Simulation summary

r²SCAN run on InAlP2 (P-4m2) with Ge on 6.25% of the Al sites (6.8×10²⁰ cm⁻³), ordered alloy, periodic array of neutral dopants, at the undoped r2SCAN lattice, no spin-orbit coupling (remark: not checked against measurements) finished: calculated mean energy of the minority-spin Ge s level in the gap (above the valence band edge) = 1.87 eV, calculated bottom of the minority-spin Ge s level in the gap (above the valence band edge) = 1.72 eV, calculated top of the minority-spin Ge s level in the gap (above the valence band edge) = 1.98 eV, filling of the minority-spin Ge s level in the gap = 2 %, share on Ge of the minority-spin Ge s level in the gap = 27 %
r2SCAN+rVV10 run on one CH4 molecule on free-standing monolayer h-BN with a 13-atom hole (the three rings about one B) whose 9 rim atoms each carry one H (remark: r2SCAN+rVV10 missed its lab check on the few such cases measured; only a gas that has settled in a well meets a barrier) finished: ΔE (free gas → permeation TS) = -0.164 eV
DD-r2SCAN run on HfZrO4 in Pc, La on Hf's site next to Y on Hf's site, an ordered alloy, in its lowest form at each charge (remark: the pair may not be bound; not checked against measurements) finished: min eig(P_ij), elastic dipole tensor, q = -2, E_F − E_VBM = 0 (positive for expansion) = 24.3 eV, middle eigenvalue of the elastic dipole tensor, charge state -2, E_F at the valence band maximum (positive for lattice expansion) = 36.0 eV, largest elastic dipole eigenvalue at charge -2, Fermi energy at the valence-band maximum (positive if the lattice expands) = 38.9 eV
r2SCAN+rVV10 run on SiO2(101) (α-cristobalite, 4.9 single silanols/nm²), reaction O-SiH3* + glycol → O-SiH2(OCH2CH2OH)* + H2 (co-reactant's ligand exchange; following O-H* + SiH3(NiPr2) → O-SiH3* + HNiPr2; the grafted Si is bonded to one O of the surface), simulation box cross-sectional area: 1.63 nm2 finished: ZPE contribution to E_a (from the adsorbed state) = -0.17 eV, ΔZPE (separated reactants → transition state) = -0.08 eV, ZPE(adsorbed pre-reaction complex) − ZPE(separated reactants) = 0.09 eV, ΔZPVE from isolated reactants to isolated products = -0.16 eV
r2SCAN+rVV10 run on dimer-reconstructed Ge(100)-(2×1) surface with each dimer atom capped by one H, etch step I(g) → I (on its neighbour Ge), with the surface's Ge-Ge (the named bond) parted, and Ge-H formed (the first reaction of I• near the Ge-Ge dimer bond of (*Ge)2(*GeH)GeI), periodic surface cell, 1.28 nm² in area (remark: without the halogen atom's spin-orbit coupling) finished: ΔZPE of the transition state relative to the separated reactants = -0.01 eV
r²SCAN run on cubic scandium sesquioxide, Vac_Sc-N_O pair, charge 0, C1 symmetry, atom: the defect's N, with 1 O and 2 Sc as neighbours finished: largest eigenvalue of the on-site force-constant matrix (all other atoms held fixed) = 59.0 eV/Å², on-site force constant along the intermediate principal axis (all other atoms fixed) = 3.28 eV/Å², self-force constant along the softest principal axis with the rest of the lattice frozen = 2.01 eV/Å²
HSE06 on r2SCAN geometries run on non-crystalline In–Ga–Zn oxide with [In]:[Ga]:[Zn] = 3:1:1, O atom (of those within 4 Å) whose 1s level changes most at an O vacancy holding one H (charge -1; with two electrons trapped on metals) (remark: such values missed their lab check; a learned potential made the glass; most sites may ionize in a larger cell; some sites aren't minima in HSE06; some sites include a lasting rearrangement of the glass; most sites are probably less stable than at charge +1) finished: mean absolute nuclear quadrupole coupling constant C_Q of oxygen-17 across 30 sites = 3.80 MHz, minimum absolute nuclear quadrupole coupling constant C_Q of oxygen-17 among 30 sites = 1.35 MHz, ¹⁷O C_Q magnitude (max of 30 sites) = 5.75 MHz, spread (1 s.d.) in the absolute value of the nuclear quadrupole coupling constant C_Q of ¹⁷O among 30 sites = 1.31 MHz, mean abs(C_Q) of ¹⁷O bonded to 2 In and 1 Ga (3 sites) = 4.12 MHz, mean abs(C_Q) of ¹⁷O bonded to 2 In and 1 Zn (3 sites) = 5.46 MHz
r²SCAN run on CdS in F-43m, in shear on (111) along [11-2], other stresses relaxed (remark: this method missed its lab check; another distortion may set in much earlier) finished: theoretical strength in shear τ_th (first local maximum of the Cauchy stress) = 2.15 GPa, τ_ideal/G = 0.181
HSE run on α-aluminum(III) oxide, La_Al-C_Al pair, charge -2, spin 1/2, about C1 symmetry, nucleus: O with 4 Al at 1.84 to 1.99 Å, 2.37 Å from the atom with the most spin finished: p-projected spin magnetization within the atom's PAW sphere = 0.026 electrons
r²SCAN run on Mo3Si (trimolybdenum silicide) in Pm-3n, no. 223, S_i, lowest-energy site, S coordinated by 1 Si and 4 Mo, host Si atoms pushed off their lattice sites, referenced to S2 gas (remark: not checked against measurements) finished: solution energy E_sol excluding zero-point energy = 5.06 eV, solution energy E_sol including zero-point energy = 5.11 eV
PBEsol at r2SCAN's lattice run on wurtzite gallium mononitride, Sc_Ga-B_Ga pair, charge 0, Cs symmetry, local vibrational mode: the 2nd highest of 6 (remark: may lie within the host's longitudinal optical band) finished: ω_harm = 761 cm^-1
PBEsol on r2SCAN+rVV10 geometries run on freestanding HfO2 membrane with (001) faces and 6 cation layers, derived from the monoclinic P21/c polymorph, 2×1 surface cell, unpassivated surfaces, 2 Dy_Hf and 1 V_O per 53 Å² supercell, dopants in the first (outermost) cation layer (remark: the same calculation in r2SCAN+rVV10 missed its lab check) finished: E(Dy at site) − E(Dy at mid-film), negative if favorable = -1.042 eV per Dy
optB88-vdW on rev-vdW-DF2 geometries run on bare β-Ga2O3(010), ordered monolayer of the carboxylic acid C5H10O2 (R-COOH → RCOO* + H*, R = butyl, H* on a surface anion) (remark: not checked against measurements; the uncoated surface has a lower, rebuilt form; a small difference, which magnifies errors) finished: grafting energy per additional molecule between grafting densities of 1.46 and 2.91 nm⁻² (negative = favourable) = -2.6 eV, grafting energy per additional molecule between grafting densities of 2.91 and 4.37 nm⁻² (negative = favourable) = -2.4 eV
r2SCAN+rVV10 on rev-vdW-DF2 geometries run on bare La2O3(0001) in its hexagonal polymorph, ordered monolayer of the alcohol C10H5F17O (R-OH → RO* + H*, R = 1H,1H,2H,2H-perfluorodecyl, H* on a surface anion), 2.49 molecules per square nanometre, with 1 in the computational cell (remark: not checked against measurements; includes a rearrangement of the surface) finished: SAM formation energy per molecule vs the unfunctionalized surface and gas-phase precursor (negative if exothermic) = -1.97 eV
r²SCAN run on amorphous InGaZnO4 (cooled at 270 K/ps), H atom (neighbours Zn at 1.63 Å (which has 3 O), Zn at 1.68 Å (4 O); nearest O at 2.56 and 2.79 Å) at an O vacancy holding one H (charge 0; as H on metal; the missing O was bonded to 2 In and 2 Zn; nearest metals Zn at 1.7 Å, Zn at 1.8 Å, Ga at 2.7 Å, In at 2.7 Å and Ga at 3.3 Å) (remark: not checked against measurements; a learned potential made the glass; it may ionize in a larger cell; this form is never the stable one in HSE06) finished: isotropic hyperfine constant A_iso of ¹H = 9.9 MHz, weakest principal hyperfine coupling to the hydrogen-1 nucleus = 9.1 MHz, intermediate-magnitude principal value of the ¹H hyperfine tensor = 9.3 MHz, largest-magnitude principal value of the ¹H hyperfine tensor = 11.3 MHz
PBEsol + harmonic transition-state theory on rescaled r2SCAN geometries and vibrations run on TiB2 (titanium diboride) in P6/mmm, no. 191, C_i diffusion, highest-D direction, (001) in-plane (remark: not checked against measurements; one hop wasn't confirmed by a DFT saddle, so a barrier may be higher; most of the impurity would be trapped at vacancies, so a measured diffusivity would be lower; reaching this path from the most stable site may cost more) finished: log10 of the diffusion coefficient in m²/s at 100 °C = -9.0, log10 of the diffusion coefficient in m²/s at 400 °C = -8.4, log10 of the diffusion coefficient in m²/s at 800 °C = -8.1, diffusion E_a (local Arrhenius slope, 400 °C) = 0.10 eV, log10 D_0 (D_0 in m²/s, T = 400 °C) = -7.6